With AM05, we obtain for AuCu3Zn4 [P4/mmm] ([100], [001] shear strain component = +4.5%) a density of states within about 0.2 eV of the Fermi level of 0.257 states/eV per atom.
Calculations on ZrNbV4 [F-43m] with PBEsol yield a density of states within about 0.2 eV of the Fermi level of 1.685 states/eV per atom, a shear modulus (Hill average) of 16.02 GPa, a Young's modulus (Hill average) of 46.63 GPa, an elastic constant C11 of 196.2 GPa, an elastic constant C12 of 163.4 GPa and an elastic constant C44 of 15.75 GPa.
With LDA (VWN), we obtain for ScHfPtZn [P4mm] (remark: doubtful) a density of states within about 0.2 eV of the Fermi level of 0.527 states/eV per atom and a mean Fermi velocity of 3.744 10⁵ m/s.
With r2SCAN, we obtain for BaLaCu2Sb2 [P-3m1] a density of states within about 0.2 eV of the Fermi level of 0.495 states/eV per atom, a Drude plasma energy (mean over directions) of 2.140 eV, a Drude plasma energy (in the basal plane) of 2.617 eV, a resistivity times mean free path, ρλ (mean over directions) of 34.33 10⁻¹⁶ Ω m² and a resistivity times mean free path, ρλ (in the basal plane) of 23.00 10⁻¹⁶ Ω m².
With r2SCAN, we obtain for RuPt5 [Cmmm] a density of states within about 0.2 eV of the Fermi level of 1.492 states/eV per atom.
Calculations on ZrNbMoPd [F-43m] with optB88-vdW yield a density of states within about 0.2 eV of the Fermi level of 0.833 states/eV per atom and a mean Fermi velocity of 3.583 10⁵ m/s.
Calculations on MnPd2Pt [P4/mmm] with MS-B86bl yield a density of states within about 0.2 eV of the Fermi level of 0.878 states/eV per atom, a mean Fermi velocity of 3.802 10⁵ m/s, a spin polarisation near the Fermi level of -2.93 % and a largest spin moment on one atom of 4.015 μB.
With PBEsol, we obtain for TiRuGe [P63/mmc] (remark: doubtful) a density of states within about 0.2 eV of the Fermi level of 0.602 states/eV per atom.
Calculations on W5Mo4 [I4/mmm] ((100) in-plane biaxial strain of -2%) with PBEsol yield a density of states within about 0.2 eV of the Fermi level of 0.526 states/eV per atom, an energy relative to the unstrained cell of 23.70 meV/atom and a mean in-plane stress, positive in tension of -12.38 GPa.
Calculations on Ca3In2Al [Cmmm] with LDA yield a density of states within about 0.2 eV of the Fermi level of 0.453 states/eV per atom.
With LDA, we obtain for MoSi2C3 [P3m1] a density of states within about 0.2 eV of the Fermi level of 0.239 states/eV per atom.
Calculations on Hf3VSi4 [Pmmm] (at the lattice parameters of Ti3VSi4) with HSE06 yield a density of states within about 0.2 eV of the Fermi level of 0.336 states/eV per atom.